First-principles data

[r²SCAN+rVV10] P-4m2 Si3Ge(112) [diamond structure (110)] on Fm-3m CaF2(110): work of separation = 0.85 J/m², shortest distance across = 1.79 Å, interface dipole = 3.37 eV
[r²SCAN+rVV10] tetragonal AgAlSe2(103) on X1-La2SiO5(010): work of separation = 1.07 J/m², shortest distance across = 1.75 Å, interface dipole = 1.64 eV
[r²SCAN+rVV10] β-TeO3(10-11) on monoclinic ZnWO4(010): work of separation = 1.03 J/m², shortest distance across = 1.93 Å, interface dipole = 1.87 eV
[r²SCAN+rVV10] hexagonal MoSe2(0001) on orthorhombic Ta3N5(110): work of separation = 0.54 J/m², shortest distance across = 2.88 Å, interface dipole = -0.47 eV
[r²SCAN+rVV10] K(110) on HfN(001) (rock salt structure): work of separation = 0.46 J/m², work of adhesion (at most twice the metal's surface energy) = 0.26 J/m², contact angle = 0 degrees, spacing = 3.41 Å
[r²SCAN+rVV10] Au(001) on top of WO3(−101) (remark: this method failed a lab check: a work of adhesion's change between two substrates): work of separation = 0.47 J/m², work of adhesion (at most twice the metal's surface energy) = 0.47 J/m², contact angle = 131 degrees
[r²SCAN+rVV10] antifluorite Rh2P(100) on cubic GaSb(100) (remark: this method failed a lab check: work of separation): work of separation = 3.21 J/m²
[r²SCAN+rVV10] cubic Si(111) on trigonal GaAsO4(0001): work of separation = 2.46 J/m², shortest distance across = 1.62 Å, interface dipole = -0.99 eV
[r²SCAN+rVV10] fcc Pd(110) on orthorhombic YF3(010) (remark: this method failed a lab check: work of separation): work of separation = 0.53 J/m²
[r²SCAN+rVV10] Ag(001) on top of TaN-terminated ε-TaN-type TaN(0001): work of separation = 1.57 J/m², work of adhesion (at most twice the metal's surface energy) = 1.57 J/m², contact angle = 78 degrees, spacing = 2.34 Å
[r²SCAN+rVV10] cubic TiW(110) [bcc (110)] on tetragonal CdZnTe2(100) [zincblende (110)] (remark: this method failed a lab check: work of separation): work of separation = 2.18 J/m²
[r²SCAN+rVV10] hexagonal WSe2(0001) on trigonal ZrSe2(0001): work of separation = 0.29 J/m², shortest distance across = 3.54 Å, interface dipole = -0.27 eV
[r²SCAN+rVV10] orthorhombic Pd2B(101) on hexagonal ZnO(11-20) (remark: this method failed a lab check: work of separation): work of separation = 1.45 J/m²
[r²SCAN+rVV10] tetragonal MnF2(100) on hexagonal BN(0001): work of separation = 0.24 J/m², shortest distance across = 2.77 Å, interface dipole = 0.18 eV
[r²SCAN+rVV10] Ir(001) on top of LaOBr(001) (remark: this method failed a lab check: a work of adhesion's change between two substrates): work of separation = 0.72 J/m², work of adhesion (at most twice the metal's surface energy) = 0.72 J/m², contact angle = 143 degrees
[r²SCAN+rVV10] fcc Cu(100) on cubic Ge(100) (remark: this method failed a lab check: work of separation): work of separation = 2.13 J/m²
[r²SCAN+rVV10] Fm-3m Co2FeAl(111) on P-3m1 ZrSe2(0001) (remark: this method failed a lab check: work of separation): work of separation = 2.24 J/m²
[r²SCAN+rVV10] orthorhombic ScAlN2(110) [wurtzite (10-10)] on tetragonal PbClF(001): work of separation = 0.81 J/m², shortest distance across = 2.29 Å, interface dipole = -2.03 eV
[r²SCAN+rVV10] RuAl(110) on top of WO3(001) (remark: this method failed its lab check): work of separation = 0.98 J/m², work of adhesion (at most twice the metal's surface energy) = 0.98 J/m², contact angle = 130 degrees
[r²SCAN+rVV10] Pd(001) on top of brookite-type TiO2(001) (remark: this method failed a lab check: a work of adhesion's change between two substrates): work of separation = 1.27 J/m², work of adhesion (at most twice the metal's surface energy) = 1.27 J/m², contact angle = 113 degrees
[r²SCAN+rVV10] monoclinic SrBi2O4(100) on monoclinic AlNbO4(110): work of separation = 0.88 J/m², shortest distance across = 1.96 Å, interface dipole = -2.45 eV
[r²SCAN+rVV10] fcc Pt(111) on 1T-PtTe2(0001): work of separation = 1.89 J/m², shortest distance across = 2.53 Å, contact potential = 1.30 eV
[r²SCAN+rVV10] fcc Ag(111) on fluorite CaF2(111) (remark: this method failed a lab check: work of separation): work of separation = 0.41 J/m²
[r²SCAN+rVV10] I4/mcm Ni2B(101) on Fm-3m ScN(100) (remark: this method failed a lab check: work of separation): work of separation = 2.62 J/m²